First-principles data

r²SCAN+rVV10 run on clean (0001) surface of β-Si3N4, surface N atom (bonded to 2 Si, and to C of the adsorbate; 0.2 Å below the adsorbate-free surface's top heavy atom) beside reacted HCOOH (split into OH (on Si) and CHO (on N and Si)), surface concentration Γ = 0.67 nm⁻² (remark: the surface is metastable, as it has a lower form; other products may be lower) finished: N–Si bond length = 1.82 Å, d(N–C_ads) = 1.32 Å